{"compound": "PdFe2Mn3", "space_group": "P3m1", "method": "GGA-PBEsol", "remark": "not the ground state; doubtful", "compression modulus [GPa]": 218}
{"compound": "Ga2In5Sb7", "space_group": "R3m", "method": "MACE-MPA-0 (machine-learned potential)", "compression modulus [GPa]": 43}